r2SCAN predicts that orthorhombic europous iodide [No. 62] has an electron effective mass m* of 0.72 m_e. PBEsol predicts that orthorhombic manganous sulfate [No. 63] ([010]–[100] shear strain: +4.5%) has an electron effective mass m* of 1.74 m_e. r2SCAN gives orthorhombic MgLaLuO₄ [No. 39] an electron effective mass m* of 1.24 m_e. MS0 gives tetragonal Nb₂Rh₂AlSb [No. 122] (remark: doubtful) an electron effective mass m* of 0.19 m_e.